LC-ωPBE-D3(BJ)/SMD//B3LYP-D4 predicts that the breaking of the Si-O bond of Si(OH)3-OH by acid hydrolysis with H3O⁺ as the aqueous etchant (associative path, 1 extra explicit water, 1 M etchant) (remark: this method missed its lab check; with so few waters the separated reactants lie too high, so the etchant seems too reactive) has a G(reactant complex) − G(separated reactants) at 25 °C of 24.2 kJ mol⁻¹, a Gibbs free energy of the intermediate (adduct) relative to the separated reactants at 25 °C of 58.7 kJ mol⁻¹ and a G(product complex) − G(separated reactants) at 25 °C of 24.4 kJ mol⁻¹.
r²SCAN-D4/SMD//B3LYP-D4 predicts that the aqueous oxidation of the Si-P bond of SiH2(OH)-PH2 (a cluster model of phosphorus-doped silicon) by H2O2 with NH3 (3 further explicit waters, etchant at 1 mol/L, its parts already together, multistep oxidation) (remark: this method missed its lab check) has a G(reactant complex) − G(separated reactants) at 25 °C of 7.3 kJ mol⁻¹, a ΔG_TS1 relative to the sum of the isolated reactants (Si–O bond making, T = 25 °C) of 43.6 kJ mol⁻¹, a Gibbs free energy of the intermediate (adduct) relative to the separated reactants at 25 °C of 22.4 kJ mol⁻¹, a G_rel of TS2 (P–O formation, Si–P and O–O scission, H-transfer, 25 °C, zero at isolated reactants) of 18.2 kJ mol⁻¹ and a G(product complex) − G(separated reactants) at 25 °C of -364.2 kJ mol⁻¹.
LC-ωPBE-D3(BJ)/SMD//B3LYP-D4 predicts that the aqueous Si-Si cleavage reaction between HF and the SiF3-SiH2SiH3 cluster model of silicon (3 additional explicit water molecules, 1 M etchant, associative mechanism) (remark: this method missed its lab check) has a G(reactant complex) − G(separated reactants) at 25 °C of 22.3 kJ mol⁻¹, a Gibbs free energy of the first transition state (Si-F bond formation and 2 H transfers) relative to the separated reactants at 25 °C of 25.3 kJ mol⁻¹, a Gibbs free energy of the intermediate (adduct) relative to the separated reactants at 25 °C of 3.1 kJ mol⁻¹, a Gibbs energy ΔG of the second TS (silicon–silicon bond cleavage and hydrogen transfer) relative to the separate reactants at 25 °C of 111.9 kJ mol⁻¹ and a G(product complex) − G(separated reactants) at 25 °C of -90.4 kJ mol⁻¹.
DLPNO-CCSD(T)/CBS//B3LYP-D4 plus ωB97M-V/SMD solvation gives the Ge-Si bond-breaking step in wet etching of SiGe (modeled by the Ge(SiH3)(OH)2-SiH3 cluster) by liquid water (no extra explicit H2O, [etchant] = 1 M, direct route, no adduct) (remark: this method missed its lab check) a G(reactant complex) − G(separated reactants) at 25 °C of 12.0 kJ mol⁻¹, a ΔG‡ relative to separated reactants (Ge-O forming, Ge-Si breaking, H transfer, 25 °C) of 195.2 kJ mol⁻¹ and a G(product complex) − G(separated reactants) at 25 °C of -10.2 kJ mol⁻¹.
PBE0-D3(BJ)/SMD//B3LYP-D4 gives the aqueous cleavage of the Si-N bond of Si(OH)3-N(CH3)SiH3 (a cluster model of SiCN) by HF (3 further explicit waters, etchant at 1 mol/L, associative path) (remark: this method missed its lab check) a G(reactant complex) − G(separated reactants) at 25 °C of 18.9 kJ mol⁻¹, a ΔG_TS1 relative to the sum of the isolated reactants (Si–F bond making, T = 25 °C) of 42.2 kJ mol⁻¹, a Gibbs free energy of the intermediate (adduct) relative to the separated reactants at 25 °C of -12.0 kJ mol⁻¹, a Gibbs energy at 25 °C of the second transition state, where the silicon–nitrogen bond breaks, referenced to infinitely separated reactants of -2.4 kJ mol⁻¹ and a G(product complex) − G(separated reactants) at 25 °C of -41.6 kJ mol⁻¹.
r²SCAN-D4/SMD//B3LYP-D4 predicts that W–O bond cleavage in WO2(OH)-OWO2OH (a cluster model of WO3) by HF together with H3O⁺ in aqueous solution (via initial addition of the incoming ligand to the metal, 1 M etchant as a preformed complex, 3 added explicit waters) (remark: this method missed its lab check; includes the metal's uptake of water; the metal may hold too few waters; forms with a further bridge, which can be much lower, were left out) has a G(reactant complex) − G(separated reactants) at 25 °C of -23.4 kJ mol⁻¹, a ΔG_TS1 referenced to the separate reactants (W–F bond making and H transfer, T = 25 °C) of -6.5 kJ mol⁻¹, a Gibbs free energy change from the separated reactants to the bond-intact intermediate bearing a new non-water ligand on the metal center at 25 °C of -56.0 kJ mol⁻¹ and a G(product complex) − G(separated reactants) at 25 °C of -33.4 kJ mol⁻¹.
ωB97M-V/SMD//B3LYP-D4 predicts that the aqueous cleavage of the Si-O bond of Si(CH3)(OH)2-OSiH3 (a cluster model of a low-k organosilicate) by H3PO4 (6 further explicit waters, etchant at 1 mol/L, associative path) (remark: this method missed its lab check) has a G(reactant complex) − G(separated reactants) at 25 °C of 13.6 kJ mol⁻¹, a Gibbs free energy of the first transition state (Si-O bond formation and 2 H transfers) relative to the separated reactants at 25 °C of 69.5 kJ mol⁻¹, a Gibbs energy at 25 °C of the second transition state, where the silicon–oxygen bond breaks, referenced to infinitely separated reactants of 67.5 kJ mol⁻¹ and a G(product complex) − G(separated reactants) at 25 °C of 29.4 kJ mol⁻¹.
r²SCAN-D4/SMD//B3LYP-D4 gives wet-chemical Ge-Si bond oxidation in SiGe (GeH(SiH3)2-SiH3 cluster) by aqueous H2O2 containing HCl (3 additional explicit water molecules, 1 M preassociated etchant, single-step oxidation) (remark: this method missed its lab check) a G(reactant complex) − G(separated reactants) at 25 °C of 33.8 kJ mol⁻¹, a Gibbs energy of the transition state relative to the separated reactants (Ge-O forms, Si-O forms, Ge-Si breaks, O-O breaks and 2 H transfers, 25 °C) of 93.5 kJ mol⁻¹ and a G(product complex) − G(separated reactants) at 25 °C of -398.1 kJ mol⁻¹.
PBE0-D3(BJ)/SMD//B3LYP-D4 predicts that the reaction of the HF2⁻ anion with SiF3–OSi(OH)3 (model compound for SiO2) that cleaves the Si–O linkage in water (2 additional explicit water molecules, 1 M etchant, associative mechanism) (remark: this method missed its lab check) has a G(reactant complex) − G(separated reactants) at 25 °C of -2.3 kJ mol⁻¹, a ΔG for forming the first intermediate, an adduct, from the separate reactants at 25 °C of -29.1 kJ mol⁻¹, a Gibbs free energy of TS2 (Si–F bond formation with H transfer) relative to the separated reactants at 25 °C of 5.3 kJ mol⁻¹, a Gibbs free energy change from the separated reactants to the second intermediate, an adduct, at 25 °C of -14.8 kJ mol⁻¹, a G_rel of the 3rd intermediate (adduct, T = 25 °C, zero at isolated reactants) of -31.2 kJ mol⁻¹ and a free energy of the Si–O bond-breaking transition state TS4 relative to the isolated reactants at 25 °C of -17.4 kJ mol⁻¹.
PBE0-D3(BJ)/SMD//B3LYP-D4 predicts that Si–O bond cleavage by H3PO4 in the low-k organosilicate cluster model Si(CH3)F2-OSiH3 in aqueous solution (3 additional explicit water molecules, 1 M etchant, associative mechanism) (remark: this method missed its lab check) has a G(reactant complex) − G(separated reactants) at 25 °C of 30.8 kJ mol⁻¹, a ΔG_TS1 relative to the sum of the isolated reactants (Si–O bond making, T = 25 °C) of 55.4 kJ mol⁻¹, a ΔG for forming the first intermediate, an adduct, from the separate reactants at 25 °C of 48.8 kJ mol⁻¹, a TS2 free energy referenced to the free reactants (H-transfer step, T = 25 °C) of 62.2 kJ mol⁻¹, a Gibbs free energy change from the separated reactants to the second intermediate, an adduct, at 25 °C of 61.7 kJ mol⁻¹ and a G(product complex) − G(separated reactants) at 25 °C of 30.5 kJ mol⁻¹.
PBE0-D3(BJ)/SMD//B3LYP-D4 predicts that attack by H2O2, with retention of its O–O bond, that ruptures the Hf–O bond of a Hf(OH)2F-OHf(OH)3 cluster representing HfO2 in aqueous medium (3 additional explicit H₂O, etchant at 1 mol L⁻¹, path starting with binding of the new group at the metal center) (remark: this method missed its lab check; includes the metal's uptake of water; the metal may hold too few waters; forms with a further bridge, which can be much lower, were left out) has a G(reactant complex) − G(separated reactants) at 25 °C of -72.4 kJ mol⁻¹, a ΔG_TS1 relative to the sum of the isolated reactants (Hf–O bond making, T = 25 °C) of -54.3 kJ mol⁻¹, a ΔG of the first intermediate (bond unbroken, new non-aqua ligand on the metal) vs. separated reactants at 25 °C of -89.0 kJ mol⁻¹, a TS2 free energy referenced to the free reactants (H-transfer step, T = 25 °C) of -87.8 kJ mol⁻¹ and a free energy of the third activated complex (H transfer) relative to the sum of the individual reactant free energies at 25 °C of -93.6 kJ mol⁻¹.
ωB97M-V/C-PCM//B3LYP-D4 predicts that the aqueous oxidation of the Si-C bond of Si(OSiH3)(OH)2-CH3 (a cluster model of a low-k organosilicate) by HO2⁻ (3 further explicit waters, etchant at 1 mol/L, multistep oxidation) (remark: this method missed its lab check) has a G(reactant complex) − G(separated reactants) at 25 °C of -15.7 kJ mol⁻¹, a ΔG_TS1 relative to the sum of the isolated reactants (Si–O bond making, T = 25 °C) of 29.7 kJ mol⁻¹, a Gibbs free energy of the intermediate (adduct) relative to the separated reactants at 25 °C of 6.7 kJ mol⁻¹ and a G(product complex) − G(separated reactants) at 25 °C of -341.3 kJ mol⁻¹.
LC-ωPBE-D3(BJ)/SMD//B3LYP-D4 predicts that the aqueous cleavage of the Si-O bond of Si(SiH3)3-OH (a cluster model of silicon) by OH⁻ (3 further explicit waters, etchant at 1 mol/L, associative path) (remark: this method missed its lab check) has a G(reactant complex) − G(separated reactants) at 25 °C of -13.8 kJ mol⁻¹, a ΔG_TS1 referenced to the separate reactants (Si–O bond making and H transfer, T = 25 °C) of 37.8 kJ mol⁻¹, a Gibbs free energy of the intermediate (adduct) relative to the separated reactants at 25 °C of 25.4 kJ mol⁻¹, a Gibbs energy at 25 °C of the second transition state, where the silicon–oxygen bond breaks, referenced to infinitely separated reactants of 43.2 kJ mol⁻¹ and a G(product complex) − G(separated reactants) at 25 °C of -10.4 kJ mol⁻¹.
DLPNO-CCSD(T)/CBS//B3LYP-D4 plus ωB97M-V/SMD solvation predicts that Si-C bond cleavage of the Si(OH)3-CH2F cluster by the OH⁻ anion in aqueous solution (pristine or plasma-exposed low-k film model) (3 additional explicit water molecules, 1 M etchant, associative mechanism) (remark: this method missed its lab check) has a G(reactant complex) − G(separated reactants) at 25 °C of -14.2 kJ mol⁻¹, a ΔG_TS1 relative to the sum of the isolated reactants (Si–O bond making, T = 25 °C) of 34.4 kJ mol⁻¹, a Gibbs free energy of the intermediate (adduct) relative to the separated reactants at 25 °C of 2.2 kJ mol⁻¹, a Gibbs free energy of TS2 (Si–C bond cleavage with H transfer) relative to the separated reactants at 25 °C of 89.5 kJ mol⁻¹ and a G(product complex) − G(separated reactants) at 25 °C of -121.6 kJ mol⁻¹.
r²SCAN-D4/SMD//B3LYP-D4 gives Si–Si bond cleavage in SiH(SiH3)F-SiH3 (a cluster model of silicon) via acid hydrolysis with aqueous H3O⁺ (3 additional explicit water molecules, 1 M etchant, associative mechanism) (remark: this method missed its lab check; probably too high, as the hydronium must stay beside the bond) a G(reactant complex) − G(separated reactants) at 25 °C of 37.1 kJ mol⁻¹, a Gibbs free energy of the intermediate (adduct) relative to the separated reactants at 25 °C of 63.4 kJ mol⁻¹, a G_rel of TS2 (Si–Si scission + 2 H transfers, 25 °C, zero at isolated reactants) of 150.2 kJ mol⁻¹ and a G(product complex) − G(separated reactants) at 25 °C of -51.7 kJ mol⁻¹.
r²SCAN-D4/SMD//B3LYP-D4 gives aqueous-phase scission of the silicon–nitrogen bond in SiF3-N(CH3)2 (a molecular model for SiCN) by H3PO4 (3 additional explicit water molecules, 1 M etchant, associative mechanism) (remark: this method missed its lab check) a G(reactant complex) − G(separated reactants) at 25 °C of 21.4 kJ mol⁻¹, a Gibbs free energy of the first transition state (Si-O bond formation and 4 H transfers) relative to the separated reactants at 25 °C of 20.4 kJ mol⁻¹, a ΔG for forming the first intermediate, an adduct, from the separate reactants at 25 °C of -58.8 kJ mol⁻¹, a G(TS2) − ΣG(isolated reactants) for the Si–O bond-forming step at 25 °C of -30.0 kJ mol⁻¹, a Gibbs free energy change from the separated reactants to the second intermediate, an adduct, at 25 °C of -68.7 kJ mol⁻¹ and a G_rel of the 3rd intermediate (adduct, T = 25 °C, zero at isolated reactants) of -66.4 kJ mol⁻¹.
ωB97M-V/C-PCM//B3LYP-D4 predicts that the aqueous cleavage of the In-O bond of In(OH)2(H2O)-OZn(OH)(H2O)2 (a cluster model of an oxide of In, Ga, Zn or Sn, such as IGZO or ITO) by acid hydrolysis with H3O⁺ (3 further explicit waters, etchant at 1 mol/L, hydrolysis) (remark: this method missed its lab check; includes the metal's uptake of water; the metal may hold too few waters; forms with a further bridge, which can be much lower, were left out) has a G(reactant complex) − G(separated reactants) at 25 °C of -76.5 kJ mol⁻¹, a G_rel(TS) referenced to separated reactants, In-O bond cleavage plus H transfer, 25 °C of -37.8 kJ mol⁻¹ and a G(product complex) − G(separated reactants) at 25 °C of -66.4 kJ mol⁻¹.
ωB97M-V/SMD//B3LYP-D4 gives the aqueous cleavage of the Nb-O bond of NbO(OH)2-ONbO(OH)2 (a cluster model of Nb2O5) by acid hydrolysis with H3O⁺ (3 further explicit waters, etchant at 1 mol/L, hydrolysis) (remark: this method missed its lab check; includes the metal's uptake of water; the metal may hold too few waters; forms with a further bridge, which can be much lower, were left out) a G(reactant complex) − G(separated reactants) at 25 °C of -29.5 kJ mol⁻¹, a free energy change from the separate reactants to the Nb-O bond-breaking transition state at 25 °C of 0.4 kJ mol⁻¹ and a G(product complex) − G(separated reactants) at 25 °C of -5.3 kJ mol⁻¹.
ωB97M-V/SMD//B3LYP-D4 predicts that Si–C bond cleavage by aqueous OH⁻ in the low-k organosilicate cluster model Si(CH3)(OH)2-CH3 (3 additional explicit water molecules, 1 M etchant, associative mechanism) (remark: this method missed its lab check) has a G(reactant complex) − G(separated reactants) at 25 °C of -0.1 kJ mol⁻¹, a ΔG_TS1 relative to the sum of the isolated reactants (Si–O bond making, T = 25 °C) of 64.5 kJ mol⁻¹, a Gibbs free energy of the intermediate (adduct) relative to the separated reactants at 25 °C of 54.6 kJ mol⁻¹, a Gibbs free energy of TS2 (Si–C bond cleavage with H transfer) relative to the separated reactants at 25 °C of 132.7 kJ mol⁻¹ and a G(product complex) − G(separated reactants) at 25 °C of -95.7 kJ mol⁻¹.
ωB97M-V/C-PCM//B3LYP-D4 predicts that the aqueous oxidation of the Si-Sb bond of Si(OH)3-SbH2 (a cluster model of antimony-doped silicon) by peracetic acid (one-step oxidation, [etchant] = 1 M, 3 extra explicit H2O) (remark: this method missed its lab check) has a G(reactant complex) − G(separated reactants) at 25 °C of 19.9 kJ mol⁻¹, a transition-state Gibbs free energy relative to separated reactants, Si-O and Sb-O formation, Si-Sb and O-O cleavage and H transfer at 25 °C of 78.9 kJ mol⁻¹ and a G(product complex) − G(separated reactants) at 25 °C of -410.7 kJ mol⁻¹.
r²SCAN-D4/SMD//B3LYP-D4 gives the aqueous oxidation of the Si-H bond of SiH-H on an edge of a ten-atom cage cut from silicon and capped with H, as on a (100) face (a cluster model of silicon) by H2O2 with F⁻ (3 additional explicit water molecules, 1 M preassociated etchant, stepwise oxidation) (remark: this method missed its lab check) a G(reactant complex) − G(separated reactants) at 25 °C of 25.3 kJ mol⁻¹, a Gibbs free energy of the first transition state (Si-O bond formation and 2 H transfers) relative to the separated reactants at 25 °C of 63.2 kJ mol⁻¹, a Gibbs free energy of the intermediate (adduct) relative to the separated reactants at 25 °C of 62.9 kJ mol⁻¹, a ΔG(25 °C) for separated reactants → TS2 (Si–H and O–O cleavage with H–O formation and H transfer) of 76.7 kJ mol⁻¹ and a G(product complex) − G(separated reactants) at 25 °C of -400.0 kJ mol⁻¹.
ωB97M-V/C-PCM//B3LYP-D4 gives Si–N bond cleavage by H3PO4 together with H3O⁺ in the silicon nitride cluster model SiF3-NHSiH3 in aqueous solution (with 3 extra water molecules treated explicitly, 1 mol L⁻¹ preassembled etchant, via an associative pathway) (remark: this method missed its lab check) a G(reactant complex) − G(separated reactants) at 25 °C of 47.5 kJ mol⁻¹, a ΔG for forming the first intermediate, an adduct, from the separate reactants at 25 °C of 44.0 kJ mol⁻¹, a TS2 free energy referenced to the free reactants (H-transfer step, T = 25 °C) of 61.0 kJ mol⁻¹, a Gibbs free energy change from the separated reactants to the second intermediate, an adduct, at 25 °C of 8.2 kJ mol⁻¹, a G(TS3) − ΣG(isolated reactants) for Si–O bond making with H transfer at 25 °C of 6.1 kJ mol⁻¹ and a G_rel of the 3rd intermediate (adduct, T = 25 °C, zero at isolated reactants) of -21.2 kJ mol⁻¹.
ωB97M-V/SMD//B3LYP-D4 predicts that Si-C bond cleavage of the SiF3-CH2OH cluster by the HF2⁻ anion in aqueous solution (pristine or plasma-exposed low-k film model) (3 additional explicit water molecules, 1 M etchant, associative mechanism) (remark: this method missed its lab check) has a G(reactant complex) − G(separated reactants) at 25 °C of 26.1 kJ mol⁻¹, a ΔG for forming the first intermediate, an adduct, from the separate reactants at 25 °C of -21.9 kJ mol⁻¹, a Gibbs free energy of TS2 (Si–F bond formation with H transfer) relative to the separated reactants at 25 °C of 0.8 kJ mol⁻¹, a Gibbs free energy change from the separated reactants to the second intermediate, an adduct, at 25 °C of -9.1 kJ mol⁻¹, a ΔG_TS3 (relative to separated reactants, Si-C breaking, H transfer, T = 25 °C) of 83.1 kJ mol⁻¹ and a G(product complex) − G(separated reactants) at 25 °C of -127.6 kJ mol⁻¹.
PBE0-D3(BJ)/SMD//B3LYP-D4 gives the aqueous cleavage of the Ti-N bond of Ti(OH)3-NHTi(OH)3 (a cluster model of the oxidised surface of a nitride of Ti) by oxalic acid (3 additional explicit H₂O, etchant at 1 mol L⁻¹, path starting with binding of the new group at the metal center) (remark: this method missed its lab check; includes the metal's uptake of water; the metal may hold too few waters; forms with a further bridge, which can be much lower, were left out) a G(reactant complex) − G(separated reactants) at 25 °C of -44.7 kJ mol⁻¹, a ΔG_TS1 relative to the sum of the isolated reactants (Ti–O bond making, T = 25 °C) of -25.4 kJ mol⁻¹, a ΔG of the first intermediate (bond unbroken, new non-aqua ligand on the metal) vs. separated reactants at 25 °C of -50.6 kJ mol⁻¹, a Gibbs free energy of the second intermediate (bond intact, new non-water ligand on the metal) relative to the separated reactants at 25 °C of -77.0 kJ mol⁻¹ and a G(TS3, Ti-N breaking) − ΣG(isolated reactants) at 25 °C of -51.2 kJ mol⁻¹.